We ran PET-OMat-S (machine-learned potential) on GeSiC (Imm2) and found that its softest optical mode frequency at q = 0 (negative if unstable) is 131.0 cm⁻¹.